Simulation summary

Al2GeO5 (Cmcm) by r2SCAN with spin–orbit coupling -> r2SCAN band gap with spin-orbit coupling 4.88 eV
Ca2Ni7P4 (Pmn21) by DFT (r2SCAN) -> real relative permittivity (n² − k²) at 633 nm -3.0, ε″(633 nm) 16
Bi3SbS6 (Cmc21) by r2SCAN+rVV10 -> average atomic basin volume of bismuth from Bader analysis 22.7 Å3, average atomic basin volume of antimony from Bader analysis 23.8 Å3, average atomic basin volume of sulfur from Bader analysis 28.4 Å3
C6H13ClN2 (Cmc21) by r2SCAN+rVV10 -> bulk/shear modulus ratio 2.11, vl 4.00 km s⁻¹, shear-wave speed cs 2.15 km s⁻¹, average sound velocity 2.40 km s⁻¹, Debye temperature 358 K, κ_min 1.2 W/(m K)